Simulation summary

When Mo(CO)6 adsorbed on a full inhibitor layer of methanethiol (bound by MeSH + OH* → CH3S* + H2O; 4.5 per nm²) on a-Al2O3 slab with 7.2 surface OH per nm² (in-plane cell area 1.11 nm²) is calculated with transition-state theory on ωB97M-V//r²SCAN+rVV10 (remark: not checked against measurements; one patch of a glass that a learned potential made; the slab has a lower form; with estimated vibrations), the activation energy of non-dissociative desorption at 250 °C (Arrhenius) is 0.65 eV, the base-10 logarithm of the rate constant for desorption of the intact molecule in s⁻¹ at 150 °C is 8.7, the base-10 logarithm of the rate constant for desorption of the intact molecule in s⁻¹ at 250 °C is 10.2 and the base-10 logarithm of the rate constant for desorption of the intact molecule in s⁻¹ at 350 °C is 11.2.